Within CCSD(T)//ωB97X-D3(BJ), dissociative ionization of gaseous ReOF into ReF + O⁺ + 2 e⁻ by electron impact (remark: not checked against measurements; some of this molecule's thresholds have a large triples correction; a ground state's spin is unsure) is found to have a minimum energy thermochemically required for the reaction at 0 K of 20.13 eV.

Ga on Si's site next to interstitial H in alpha-quartz SiO2 (P3221) (charge -1, spin 1/2, about C1 symmetry, nucleus: O with 2 Si at 1.60 Å, 2.89 Å from the atom with the most spin) was studied in HSE06 (remark: this charge is never the stable one), where its ¹⁷O principal hyperfine coupling constant (smallest in magnitude) equals -69.1 MHz, its principal component of A(¹⁷O) with the second-largest magnitude equals -69.4 MHz, its largest-magnitude principal value of the ¹⁷O hyperfine tensor equals -92.2 MHz and its core-polarization contribution to the ¹⁷O isotropic hyperfine coupling constant equals 4.81 MHz.

NH3* dissociation to NH2* + H* on (CH3)3CN/Mo(110) with 1.7 (CH3)3CN species/nm² (lateral cell area: 1.75 nm²) was studied in rev-vdW-DF2 (remark: this method missed its lab check on clean surfaces' barriers; any barrier to entering the layer is left out), where its E_a,app (from the gas-phase reactant) equals -0.34 eV.

a free-standing (-111) film of 3 cation layers cut from monoclinic (P21/c) Hf0.5Zr0.5O2 (Hf and Zr in alternate planes, with 4 H2O taken up on each face per 44 Å² cell) was studied in HSE06 on r2SCAN+rVV10 geometries (remark: not checked against measurements), where its relative energy (references: bulk monoclinic P21/c and free H2O, 0 K) equals -140.1 meV per cation.